Calculated properties

InGaZnO4 with an amorphous structure, O atom (bonded to 3 In and 1 Ga; 3.10 Å from the defect) at interstitial H (charge -1; as H on metal; nearest metals Ga at 1.8 Å, In at 2.0 Å, Ga at 2.9 Å, In at 2.9 Å and In at 3.0 Å)
functional: HSE06 on r2SCAN geometries
remark: such values missed their lab check; a learned potential made the glass; usually not the lowest form at this charge
quadrupole coupling C_Q of ¹⁷O: -1.80 MHz